Simulation summary

Task: estimate the r2SCAN+rVV10 on rescaled rev-vdW-DF2 geometries result for a subsurface Cl interstitial at the Ru(10-15) stepped surface (energetically most favourable site 2.15–4.3 Å into the slab, at 1.0 Cl atoms per square nanometre) (remark: the same calculation in rev-vdW-DF2 missed its lab check on pure metals; metastable, as a structure with a displaced host atom lies over 1 eV lower).
Answer: Cl absorption energy relative to gas-phase HCl − ½ H2 (negative = exothermic) 7.10 eV and energy referenced to chlorine adsorbed on the surface 9.26 eV

Task: estimate the r2SCAN ΔSCF on r2SCAN+rVV10 geometries result for a Mo atom (in Cl3Mo; bonded to 3 Cl, and to 2 Si and 2 Ti of the surface) of reacted MoCl5 (split into Cl3Mo (on Si and Ti) and 2 × Cl (on Ti)) on clean (001)-oriented C54 TiSi2 surface (coverage 0.64 × 10¹⁴ cm⁻²) (remark: its lab check passed, but had no case like this; the thin slab distorts; the surface is metastable, as it has a lower form; may be in another magnetic state; its calibration, in a metal, may not carry over; other products may be lower; about the mean of a spin-split line; less sure for a transition metal in a compound).
Answer: Mo 3d5/2 binding energy (referenced to the Fermi level, calibrated to one measured line) 227.57 eV

Task: estimate the detailed balance with unit sticking on optB88-vdW//rev-vdW-DF2 result for AlH2Cp adsorbed on Al-terminated D023-ZrAl3(110) (remark: the same calculation in rev-vdW-DF2 missed its lab check on binding energies).
Answer: log10 of the desorption rate constant in s⁻¹ at 200 °C -7.0, log10 of the desorption rate constant in s⁻¹ at 300 °C -2.6 and log10 of the desorption rate constant in s⁻¹ at 400 °C 0.4

Task: estimate the HISS result for Bi on Si's site next to interstitial N in diamond cubic Si (Fd-3m) (net spin 1 μB at charge +1 and 0 μB at charge 0) (remark: such values missed their lab check).
Answer: Franck–Condon energy E_FC in final charge state +1, from the ground-state geometry of initial charge state 0 0.38 eV, electron–phonon coupling strength (Huang–Rhys factor) in charge state +1, from the geometry of charge state 0 39, effective phonon energy ħΩ in charge state +1, along the +1/0 configuration coordinate 10 meV, Franck–Condon energy E_FC in final charge state 0, from the ground-state geometry of initial charge state +1 0.55 eV, electron–phonon coupling strength (Huang–Rhys factor) in charge state 0, from the geometry of charge state +1 25 and effective phonon energy ħΩ in charge state 0, along the +1/0 configuration coordinate 22 meV